Calculated properties

Within MS2, Al₄CdY (F4̄3m, cubic) is found to have an electronic DOS in a window of about ±0.2 eV centered on the Fermi energy of 0.672 states/eV per atom.

Si (Ia-3) (+3.6% uniaxial strain along [001]) was studied in HSE06, where its strain energy per atom equals 12.98 meV/atom and its applied uniaxial stress (σ > 0 for tension) equals 6.460 GPa.

Al₅Cu₂Ni₂Rh (P4mm, tetragonal) was studied in r2SCAN, where its theoretical density equals 6.403 g/cm³, its mean NN distance equals 2.514 Å, its lattice parameter a equals 2.940 Å, its c lattice constant equals 14.47 Å and its average Rh-site bond length (8 nearest neighbors) equals 2.565 Å.

Within r²SCAN+rVV10, InScLa₂O₆ (C2/m, monoclinic) is found to have a theoretical VBM–CBM gap of 4.70 eV.

beta-dichromium nitride (P3̄1m, trigonal) (under 8 GPa pressure) was studied in TASK, where its theoretical VBM–CBM gap equals 0.00 eV. Experimentally, Cr2N (P-31m) at ambient pressure has a band gap of 0 eV (metallic, no gap).

Al₂AuPd₆ (Fmmm, orthorhombic) was studied in HSE06, where its formation energy from the elements equals -0.70 eV atom⁻¹.

Sn₄PdSr (Cmcm, orthorhombic) was studied in PBEsol, where its electronic DOS in a window of about ±0.4 eV centered on the Fermi energy equals 0.458 states/eV per atom.

Within RPA@r²SCAN, GaCuPtSc (F4̄3m, cubic) is found to have a formation energy from the elements of -0.73 eV atom⁻¹.

Within r2SCAN, Al₄CoGd₂Ge₂ (I4/mmm, tetragonal) is found to have a net spin moment of 1.60 μ_B/atom.

Within MACE-MPA-0 (machine-learned potential), cubic Laves phase Pt₂Ca (cell parameters taken from CaRh₂) (remark: without LO-TO splitting) is found to have an ω_max(Γ) of 225 cm-1.

Within PBEsol, Co₅Zr (F4̄3m, cubic) is found to have a bulk modulus B_0 of 207 GPa.

C₁₂H₁₂As₂S₂ (P1̄, triclinic) (under 3 GPa pressure) was studied in HSE06+D3, where its volume equals 10.0 Å3/atom.

Within PBEsol, Ni₂PdPt₂Co₃ (Pmmm, orthorhombic) (under uniaxial strain of -1.2% in the [001] direction) is found to have a net spin moment of 1.01 μ_B/atom.

Within HSE06+D3, AgC6F5 (Cmcm) (+3.38% shear strain between [001] and [100]) is found to have a theoretical lowest direct bandgap of 4.687 eV, an orientationally averaged effective hole mass (harmonic average) of 1.025 m_0, a strain energy per atom of 0.206 meV/atom and a shearing stress (τ) of 0.115 GPa.

Within HSE06, PdPtNi₄Mn₂ (Pmmm, orthorhombic) (+2.25% biaxial strain parallel to (001), zero out-of-plane strain) is found to have a theoretical VBM–CBM gap of 0.00 eV.

Within PBEsol+DMFT, Ni₂Pt₃Fe (P1, triclinic) (P1-ordered) is found to have a largest paramagnetic-state d-shell local moment at long times of 2.839 μB and a maximum instantaneous local moment of a d shell of 2.996 μB.